- GaGeS [R-3m, rhombohedral]: HSE06 + spin-orbit coupling undoped carriers of each sign (300 K) 1.4e+13 per cm³
- mercury cadmium selenide (HgCdSe2) [P3m1, trigonal]: HSE06 + spin-orbit coupling undoped carriers of each sign (300 K) 2.3e+14 per cm³, undoped carriers of each sign (600 K) 7.9e+16 per cm³
- strontium indium aluminum telluride (SrInAlTe4) [P4/nbm, tetragonal]: HSE06 + spin-orbit coupling undoped carriers of each sign (600 K) 1.9e+14 per cm³
- Li3P7 [P212121]: r2SCAN + spin-orbit coupling undoped carriers of each sign (900 K) 9.2e+14 per cm³